DFT results

Formula  Space group  Functional  Compression modulus [GPa]
Ca2LaYAg2Te6  C2/m  DFT-r2SCAN  38
Ag<sub>2</sub>SrLi<sub>2</sub>P<sub>2</sub>  R-3m  DFT-PBEsol  62